Calculated properties

1. the reaction CH2NH* → CHNH* + H* on Al-terminated Ni2Al3(10-11): rev-vdW-DF2 breaking C-H bond distance at the TS 1.64 angstrom, abs(ν_imag) at the TS, rigid slab 677 cm^-1, net atomic Bader charges summed over the adsorbate in the transition state -1.57 e, ZPE correction to the forward barrier -0.16 eV
2. reaction ZrCp2* → Zr(cyclo[CCHCHCHCH])(Cp)* + H* on Al-terminated D023-ZrAl3(110): rev-vdW-DF2 breaking C-H bond distance at the TS 1.48 angstrom, abs(ν_imag) at the TS, rigid slab 1225 cm^-1, net atomic Bader charges summed over the adsorbate in the transition state -0.69 e, ZPE correction to the forward barrier -0.16 eV
3. dissociation of adsorbed CCHCHO into adsorbed CCHCO and H on Pt(111): rev-vdW-DF2 breaking C-H bond distance at the TS 1.50 angstrom, abs(ν_imag) at the TS, rigid slab 641 cm^-1, net atomic Bader charges summed over the adsorbate in the transition state -0.17 e, ZPE correction to the forward barrier -0.16 eV
4. reaction Ti(N(CH3)2)2Cl2* → Ti(CH3NCH2)(N(CH3)2)Cl2* + H* on Al-terminated γ-TiAl(110) precovered with 17.5 Al per nm², surface cell area 1.37 nm²: rev-vdW-DF2 (remark: the barrier may be too high, as the path starts above the reactants' lowest state; the barrier may be too low, as DFT didn't follow the whole path) breaking C-H bond distance at the TS 1.59 angstrom, abs(ν_imag) at the TS, rigid slab 905 cm^-1, net atomic Bader charges summed over the adsorbate in the transition state -1.91 e, ZPE correction to the forward barrier -0.17 eV
5. decomposition of surface-bound CH₃CH₂OH to surface-bound CH₂CH₂OH and H on Mo(110) with 10.7 coadsorbed O atoms per nm², surface cell area 1.12 nm²: rev-vdW-DF2 (remark: the layer has a lower arrangement that the search missed; the layer rearranges into a higher form than its reference, and a lower one may exist) breaking C-H bond distance at the TS 1.61 angstrom, abs(ν_imag) at the TS, rigid slab 842 cm^-1, net atomic Bader charges summed over the adsorbate in the transition state -0.34 e, ZPE correction to the forward barrier -0.16 eV
6. elementary step cyclo[C(O)CCHCHCHCH]* → cyclo[C(O)CCCHCHCH]* + H* on the Ir(100) surface: rev-vdW-DF2 breaking C-H bond distance at the TS 1.48 angstrom, abs(ν_imag) at the TS, rigid slab 761 cm^-1, net atomic Bader charges summed over the adsorbate in the transition state -0.67 e, ZPE correction to the forward barrier -0.16 eV
7. the reaction N(CH3)2* → CH3NCH2* + H* on Si-terminated MnP-type RhSi(011) (axes b < a < c) precovered with 12.6 Si per nm², 1.58 nm² cell: rev-vdW-DF2 (remark: the surface itself rearranges; the search may have missed a lower arrangement of the layer; the barrier may be too low, as DFT didn't follow the whole path) breaking C-H bond distance at the TS 1.82 angstrom, abs(ν_imag) at the TS, rigid slab 305 cm^-1, net atomic Bader charges summed over the adsorbate in the transition state -0.81 e, ZPE correction to the forward barrier -0.18 eV
8. the reaction CH3N(CH3)CH2C(CH3)O* → CH3N(CH3)CH2C(CH2)O* + H* on Ni/Si-terminated NiSi(010) (axes b < a < c): rev-vdW-DF2 breaking C-H bond distance at the TS 1.71 angstrom, abs(ν_imag) at the TS, rigid slab 696 cm^-1, net atomic Bader charges summed over the adsorbate in the transition state -1.50 e, ZPE correction to the forward barrier -0.16 eV
9. reaction CoCp(CO)2* → Co(cyclo[CCHCHCHCH])(CO)2* + H* on Co/Si-terminated CoSi(100) precovered with 1.9 (Cp) per nm², surface cell area 1.56 nm²: rev-vdW-DF2 breaking C-H bond distance at the TS 1.49 angstrom, abs(ν_imag) at the TS, rigid slab 545 cm^-1, net atomic Bader charges summed over the adsorbate in the transition state -0.63 e, ZPE correction to the forward barrier -0.15 eV
10. reaction Ru(PhEt)(chd)* → Ru(cyclo[C(CH2CH2)CHCHCHCHCH])(chd)* + H* on Ru(10-15) precovered with 5.9 NH per nm², 1.69 nm² cell, PhEt: ethylbenzene, chd: 1,3-cyclohexadiene: rev-vdW-DF2 (remark: the layer rearranges into a higher form than its reference, and a lower one may exist; the search may have missed a lower arrangement of the layer) breaking C-H bond distance at the TS 1.50 angstrom, abs(ν_imag) at the TS, rigid slab 932 cm^-1, net atomic Bader charges summed over the adsorbate in the transition state -0.97 e, ZPE correction to the forward barrier -0.16 eV
11. reaction Ru(EtCp)2* → Ru(cyclo[C(CHCH3)CHCHCHCH])(EtCp)* + H* on Al-terminated RuAl(100) precovered with 1.2 (EtCp) per nm², surface cell area 1.61 nm²: rev-vdW-DF2 (remark: the layer rearranges into a higher form than its reference, and a lower one may exist; the search may have missed a lower arrangement of the layer) breaking C-H bond distance at the TS 1.55 angstrom, abs(ν_imag) at the TS, rigid slab 1296 cm^-1, net atomic Bader charges summed over the adsorbate in the transition state -0.67 e, ZPE correction to the forward barrier -0.18 eV